{"compound": "IrRuNiSi3", "space_group": "Pm, No. 6", "method": "HSE06", "density of states N(E) averaged over approximately EF ± 0.4 eV [states/eV per atom]": 0.246}
{"compound": "YNbN2", "space_group": "P63/mmc, No. 194", "method": "v2-sregTM", "density of states N(E) averaged over approximately EF ± 0.4 eV [states/eV per atom]": 0.029}
{"compound": "TaWV2S8", "space_group": "Pmm2", "system": "no spin", "method": "r²SCAN+D3(BJ)", "density of states N(E) averaged over approximately EF ± 0.4 eV [states/eV per atom]": 0.542, "energy relative to the ferromagnetically initialized configuration [meV per V atom]": 130.4}
{"compound": "TaWV2GeSi", "space_group": "Pm", "method": "v2-sregTM", "density of states N(E) averaged over approximately EF ± 0.4 eV [states/eV per atom]": 0.568}
{"compound": "Fe8Pt6CoPd", "space_group": "P-1", "method": "PBEsol", "density of states N(E) averaged over approximately EF ± 0.4 eV [states/eV per atom]": 0.886, "spin polarization near the Fermi level [%]": -28.10, "maximum site-projected spin moment [Bohr magnetons]": 2.887}
{"compound": "ZrWCr4", "space_group": "Pmma, No. 51", "method": "r2SCAN", "density of states N(E) averaged over approximately EF ± 0.4 eV [states/eV per atom]": 0.972}
{"compound": "NiCo2Al3", "space_group": "I4/mmm, No. 139", "method": "PBEsol", "density of states N(E) averaged over approximately EF ± 0.4 eV [states/eV per atom]": 0.565, "spin polarization near the Fermi level [%]": 1.36, "GH [GPa]": 75.55, "Young's modulus E in the Hill approximation [GPa]": 199.3, "C11 [GPa]": 330.2, "C12 [GPa]": 49.41}
{"compound": "Cr3MnSe8", "space_group": "R-3m, No. 166", "method": "LDA", "density of states N(E) averaged over approximately EF ± 0.4 eV [states/eV per atom]": 0.575, "spin polarization near the Fermi level [%]": 63.69, "maximum site-projected spin moment [Bohr magnetons]": 2.907}
{"compound": "NbWS2Se2", "space_group": "P-3m1, No. 164", "method": "rVV10", "density of states N(E) averaged over approximately EF ± 0.4 eV [states/eV per atom]": 0.400, "GH [GPa]": 28.84, "Young's modulus E in the Hill approximation [GPa]": 73.38, "C11 [GPa]": 172.8, "C12 [GPa]": 50.99, "C13 [GPa]": 11.33}
{"compound": "ZrTiCo2", "space_group": "P42/mmc, No. 131", "method": "r2SCAN", "density of states N(E) averaged over approximately EF ± 0.4 eV [states/eV per atom]": 0.618, "spin polarization near the Fermi level [%]": 58.56, "maximum site-projected spin moment [Bohr magnetons]": 1.432, "energy per atom referenced to the Fm-3m atomic arrangement [meV atom⁻¹]": 1.888}
{"compound": "Zr3SnSe6Te2", "space_group": "P1, No. 1", "method": "EV93", "density of states N(E) averaged over approximately EF ± 0.4 eV [states/eV per atom]": 0.217}
{"compound": "Ti2TaMo5", "space_group": "P42/mmc, No. 131", "method": "r2SCAN", "density of states N(E) averaged over approximately EF ± 0.4 eV [states/eV per atom]": 1.039}
{"compound": "Co2Cu2Ni", "space_group": "P-1, No. 2", "system": "ordered P-1 structure with 50% unlike-atom pairs", "method": "HSE06", "density of states N(E) averaged over approximately EF ± 0.4 eV [states/eV per atom]": 0.230, "spin polarization near the Fermi level [%]": -14.20, "maximum site-projected spin moment [Bohr magnetons]": 2.147}
{"compound": "Zr4Ti4CuAg3", "space_group": "I4mm, No. 107", "method": "r2SCAN", "density of states N(E) averaged over approximately EF ± 0.4 eV [states/eV per atom]": 0.835}
{"compound": "TaRuCu3Pt", "space_group": "Cm, No. 8", "system": "ordered Cm structure with 33% unlike-atom pairs", "method": "PBEsol", "density of states N(E) averaged over approximately EF ± 0.4 eV [states/eV per atom]": 0.653, "energy per atom referenced to the R3m atomic arrangement [meV atom⁻¹]": 16.59}
{"compound": "Pt6Al8Si", "space_group": "R-3, No. 148", "method": "SCAN+rVV10", "density of states N(E) averaged over approximately EF ± 0.4 eV [states/eV per atom]": 0.175}